Calculated properties

Within HSE06 on r²SCAN geometries, an O atom (bonded to 1 In and 2 Ga; 2.99 Å from the defect) at an O vacancy (charge 0; the missing O was bonded to 1 In, 2 Ga and 1 Zn; nearest metals In at 1.2 Å, Ga at 1.7 Å, Ga at 2.3 Å, Zn at 2.6 Å and In at 3.6 Å) in amorphous InGaZnO4 generated with a cooling rate of 270 K/ps (remark: such values missed their lab check; a learned potential made the glass) is found to have a ¹⁷O quadrupole coupling constant (C_Q) of 4.95 MHz.